Computed values

Mo adatom on Si-terminated tetragonal MoSi2(112) at an initial F coverage of 12.1 nm⁻², periodic surface cell of 1.24 square nanometres
functional: rev-vdW-DF2
remark: this method missed its lab check on clean surfaces; the surface itself rearranges; an adsorbed atom has sunk below the surface; may include a further rebuilding of the surface
formation energy relative to Mo(s): 1.01 eV
ΔE_ads relative to the clean surface (positive = weaker adsorption): 0.31 eV

adsorbed CH3C(CH)C(CH2)CH2 on Al-terminated RuAl(100)
functional: optB88-vdW//rev-vdW-DF2
remark: the same calculation in rev-vdW-DF2 missed its lab check
E_form using CH4 gas and H2 gas as references: 4.87 eV

a-InGaZnO4 (cooled at 270 K/ps) with interstitial O, at a site where it rests at charge 0 as a peroxide ion, with O bonded to Zn at 2.00 Å, In at 2.09 Å, and O bonded to In at 2.12 Å, Zn at 2.27 Å, Zn at 2.32 Å, Fermi level at the conduction band minimum, against ½O2
functional: HISS
remark: a learned potential made the glass; not checked against measurements, and a related check on crystals missed; one site in one model
defect formation energy, q = 0: 0.73 eV

NBN(ads) on Mo(321)
functional: r2SCAN+rVV10//rev-vdW-DF2
remark: the same calculation in rev-vdW-DF2 missed its lab check
formation energy relative to NH3(g), BH3(g) and H2(g): -3.59 eV

Al/Co-terminated CoAl(110) surface with adsorbed Co(CH3N(CH2)CH2CH2N(CH3)CH3)
functional: RPBE//rev-vdW-DF2
remark: the same calculation in rev-vdW-DF2 missed its lab check
formation energy referenced to solid Co and gas-phase CH4, NH3 and H2: 7.94 eV

an interstitial N2 molecule in amorphous In-Ga-Zn oxide (In:Ga:Zn = 1:2:1), at a site beside a void where it rests at charge 0 as an N2 molecule, with N bonded to no metal, and N bonded to no metal, Fermi level at the conduction band minimum, against N2 gas
functional: HSE06 (relaxed in HSE06)
remark: a learned potential made the glass; not checked against measurements; without dispersion; one site in one model
defect formation energy, q = 0: 1.32 eV

an interstitial H2 molecule in amorphous Ga-Zn oxide (Ga:Zn = 1:1), mean over sites beside voids, Fermi level at the conduction band minimum, against H2 gas
functional: r2SCAN meta-GGA
remark: a learned potential made the glass; not checked against measurements
formation energy E_f of the intact H2 molecule with charge 0: 0.12 eV

O_i point defect near the interface of a-Al2O3 on a-InGaZnO4, z = 2.3 Å into a-InGaZnO4 (z = 0 at interface 1), nearest bonded atoms 2 O at q = +2, 2 Ga and 1 Zn at q = -2, ε_F = ε_VBM of a-InGaZnO4, μ set by molecular O2
functional: r2SCAN meta-GGA
remark: one site in one model; includes a wider rearrangement of the stack; the defect moves or rebonds away from this site; not converged with the cell's size; not checked against measurements
formation energy (q = -2): 2.11 eV

CH2NH2 adsorbed at the Si-terminated (011) face of MnP-structured RhSi, with axes b < a < c
functional: rev-vdW-DF2
remark: this method missed its lab check
formation energy relative to CH4(g), NH3(g) and H2(g): 0.42 eV

V_O in amorphous Ga-Zn-O (Ga:Zn = 2:1 at. ratio), averaged over 4 sites, each O site surrounded by 2 Ga + 2 Zn, Fermi level at the conduction band minimum, referenced to ½O2
functional: HSE06 hybrid DFT
remark: a learned potential made the glass; not checked against measurements
defect formation energy, q = +2: 4.62 eV
defect formation energy, q = 0: 3.81 eV

SiI2OCH3 adsorbed on Si-terminated ZrSi2(021) (axes c < a < b)
functional: r2SCAN+rVV10//rev-vdW-DF2
remark: the same calculation in rev-vdW-DF2 missed its lab check
E_form relative to CH4, H2O, SiH4, HI and H2 gases: -2.83 eV

N2_i molecule in a-In-Ga-Zn-O at an In:Ga:Zn atomic ratio of 3:1:2, site-averaged next to voids, Fermi level at E_c, reference state: gaseous N2
functional: r2SCAN meta-GGA
remark: a learned potential made the glass; not checked against measurements; without dispersion
defect formation energy, q = 0: 1.04 eV